First-principles data

r2SCAN on HSE06 geometries run on wurtzite gallium nitride, V_{Ga}-Mn_{Ga} associate, charge 0, spin 5/2, about Cs symmetry, nucleus: Ga with 4 N at 1.93 to 1.95 Å, 3.21 Å from the atom with the most spin, mean of 2 alike (remark: may be spin-contaminated) finished: quadrupole coupling eQVzz/h of ⁶⁹Ga = 3.22 MHz, net spin on the atom (in its Voronoi cell) = 0.013 electrons